{"compound": "D022 vanadium trialuminide", "system": "point defect Si_V, 1 out of 9", "method": "GGA-PBEsol", "substitutional energy [eV]": 2.88}
{"compound": "BaRh4Si4", "space_group": "I4/m, #87", "system": "point defect As_Si, 1 out of 12", "method": "r²SCAN", "substitutional energy [eV]": 0.64}
{"compound": "Al2NP", "space_group": "Pmc2_1, #26", "system": "point defect C_N, 1 out of 16", "method": "r²SCAN+D3(BJ)-ATM", "substitutional energy [eV]": 3.04}
{"compound": "Y3InN2", "space_group": "P63/mmc", "system": "Ti substituting for Y (3-fold site), 1 in 18", "method": "r²SCAN+SOC", "remark": "doubtful: it includes the strain energy of another functional's geometry", "substitutional energy [eV]": 0.56}
{"compound": "Ca5Ge3H", "space_group": "Fmmm", "system": "Si substituting for Ge (9-fold site), 1 in 12", "method": "HSE", "substitutional energy [eV]": 0.39}
{"compound": "SbGaSe2Te", "system": "point defect As_Se (2-fold site) in a sheet, 1 out of 8", "method": "GGA-PBEsol", "remark": "doubtful: the cells may differ in a second way, such as a distortion that only some of them made, so their differences needn't come from the stated change", "substitutional energy [eV]": 1.30}
{"compound": "Cu3Au-type Pt3Sn", "system": "point defect W_Sn, 1 out of 8", "method": "r²SCAN+rVV10+SOC", "remark": "doubtful", "substitutional energy [eV]": 1.10}
{"compound": "Ca2CdAsSb", "space_group": "Cmc2_1, #36", "system": "point defect Al_Cd, 1 out of 6", "method": "HSE", "remark": "doubtful", "substitutional energy [eV]": 0.77}
{"compound": "ScPt2", "space_group": "Fddd, #70", "system": "point defect Ni_Pt (next to 6 Pt and 6 Sc), 1 out of 16", "method": "HSE", "substitutional energy [eV]": 1.36}
{"compound": "RhNiSi2", "space_group": "P4mm, #99", "system": "point defect Co_Ni, 1 out of 8", "method": "MACE-MPA-0 (machine-learned potential)", "substitutional energy [eV]": 0.11}
{"compound": "Cr2GaC MAX phase", "space_group": "P63/mmc", "system": "Pb substituting for Ga, 1 in 8", "method": "mBEEF", "remark": "doubtful: it includes the strain energy of another functional's geometry", "substitutional energy [eV]": 0.22}
{"compound": "ZrRh3B", "space_group": "Pm-3m, #221", "system": "point defect Cu_Rh, 1 out of 24", "method": "BLYP", "remark": "doubtful: it includes the strain energy of another functional's geometry", "substitutional energy [eV]": 2.00}
{"compound": "Mg3Y2Si3N8", "space_group": "Pm, #6", "system": "point defect Sb_Si (site 2 of 2), 1 out of 6", "method": "LDA", "remark": "doubtful: it includes the strain energy of another functional's geometry", "substitutional energy [eV]": 5.56}
{"compound": "BaPdGa6", "space_group": "P4/mmm, #123", "system": "point defect Li_Pd, 1 out of 4", "method": "r²SCAN", "substitutional energy [eV]": 1.40}
{"compound": "YPd5Al2", "space_group": "Fmmm, #69", "system": "point defect Sn_Al, 1 out of 8", "method": "GGA-PBEsol", "substitutional energy [eV]": 1.35}
{"compound": "Sc2Ir6B", "space_group": "Fm-3m, #225", "system": "point defect Nb_Sc, 1 out of 8", "method": "GGA-PBEsol", "substitutional energy [eV]": 0.11}
{"compound": "Cs2LiAlCl6", "space_group": "Fm-3m, #225", "system": "point defect Si_Al, 1 out of 4", "method": "LDA", "remark": "doubtful: it includes the strain energy of another functional's geometry", "substitutional energy [eV]": 3.31}
{"compound": "SrTa4O11", "space_group": "P6_322, #182", "system": "point defect Fe_Ta (site 2 of 2), 1 out of 8", "method": "TPSS", "remark": "doubtful: it includes the strain energy of another functional's geometry", "substitutional energy [eV]": 7.76}
{"compound": "Al4P2AsSb", "space_group": "Amm2", "system": "Se substituting for As, 1 in 6", "method": "HSE", "remark": "doubtful", "substitutional energy [eV]": 0.49}
{"compound": "ordered Sn0.25Si0.75", "space_group": "P3m1, #156", "system": "point defect Sb_Si (site 3 of 9), 1 out of 27", "method": "HSE", "substitutional energy [eV]": 0.80}
{"compound": "LaAuCu4", "space_group": "F-43m", "system": "Cd substituting for Au, 1 in 4", "method": "r²SCAN", "substitutional energy [eV]": 0.50}
{"compound": "TaNbW2Co8", "space_group": "P3m1, #156", "system": "point defect Ni_Co (site 2 of 4), 1 out of 24", "method": "GGA-PBEsol", "remark": "doubtful: the cells may be in different spin or electronic states, so their differences needn't come from the stated change", "substitutional energy [eV]": 0.07}
{"compound": "NbVC", "space_group": "P3m1, #156", "system": "point defect S_C (next to 6 V), 1 out of 12", "method": "GGA-PBEsol", "substitutional energy [eV]": -0.09}
{"compound": "2H-NbS2", "space_group": "P63/mmc", "system": "Pd substituting for Nb, 1 in 8", "method": "SCAN", "remark": "doubtful: it includes the strain energy of another functional's geometry", "substitutional energy [eV]": 2.98}